Formula & Case & Functional & Remark & Result \\
\hline
F-covered amorphous SiO$_{2}$ (4.1 F atoms/nm²) & etch step (*O)SiF3 + Cl(g) → *O• + SiClF3(g) (Cl• breaking the last Si-O back bond, from the Si side; once the site has reacted with 2 HF), bonded neighbors of one Si in the initial state: F (1.56 Å), F (1.57 Å), F (1.57 Å), O (1.60 Å), lateral cell area 1.45 nm² & r2SCAN+rVV10 & one patch of a glass that a learned potential made; one site of one small amorphous model; the surface is metastable, as it has a lower form; without the halogen atom's spin-orbit coupling & zero-point energy correction to the transition-state energy, relative to the separated reactants -0.03 eV; zero-point correction to the adsorption energy before reaction 0.01 eV; ZPVE correction to ΔE$_{rxn}$ (separated products relative to separated reactants) -0.04 eV \\
amorphous Si$_{3}$N$_{4}$ functionalized with NH$_{2}$ (4.3/nm²) and NH (4.3/nm²) & etch step (*N)3Si(NH2) + HF(g) + HF(g) → (*N)3SiF + HF(g) + NH3(g) (HF replacing NH2, with a second HF as the proton's relay), scission of the 1.72 Å bond at the Si with starting Si-N bonds of 1.72, 1.75, 1.77 and 1.77 Å, in-plane cell area 1.16 nm² & r2SCAN+rVV10 & one patch of a glass that a learned potential made; one site of one small amorphous model; the saddle covers only a later part of the step; the surface is metastable, as it has a lower form & ZPE correction to the transition-state energy relative to the separated reactants 0.20 eV \\